DD-PBE0 on HSE06 geometries predicts that the vacancy-B pair (V(Si)–B(Si)) in c-Si (charge 0, spin 1/2, about Cs symmetry, nucleus: Si with 3 Si at 2.34 Å, with the most spin) has an integrated spin magnetization in the atom's Voronoi volume of 0.482 electrons.